Computed values

According to PBE+D3(BJ), In2GaP2As (space group P3m1) (remark: doubtful: it includes the strain energy of another functional's geometry) has an enthalpy of formation of -0.24 eV atom⁻¹.
At the DFT (r2SCAN) level, Y3Sc2Al2N7 (space group R3m) (remark: doubtful: it includes the strain energy of another functional's geometry) shows an enthalpy of formation of -1.74 eV atom⁻¹.
According to DFT (r2SCAN), CSi3 (space group No. 6) (remark: doubtful: it includes the strain energy of another functional's geometry) has an enthalpy of formation of 0.29 eV atom⁻¹.
At the WC level, rhombohedral BaTiO3 (space group R3m) shows an enthalpy of formation of -3.19 eV atom⁻¹. Measurements on BaTiO3 (P4mm) find a formation enthalpy of -1659.8 kJ/mol (298 K).